r2SCAN molecular dynamics run on (100)-oriented Si slab with a 2×1 reconstruction and every dimer atom singly terminated by F, one impact of a neutral 35 eV Ar atom, incident along the normal, aimed at a point 0.1 Å from the highest Si atom, on a line that passes 0.59 Å from F 1.5 Å above the top and 0.10 Å from Si at the top, slab at 0 K (remark: not checked against measurements; one trajectory, not a mean) finished: number of the slab's bonds left broken (between the atoms that remain, after relaxing) = 2, number of new bonds in the slab (between the atoms that remain, after relaxing) = 2
r2SCAN molecular dynamics run on clean Pt(111), one impact of a neutral 4 eV Xe atom, 45° off-normal incidence, aimed along a line 1.71 Å from one top-layer Pt atom and 0.47 Å from another, substrate temperature 0 K (remark: not checked against measurements; one trajectory, not a mean) finished: number of ruptured substrate bonds in the final configuration = 0.00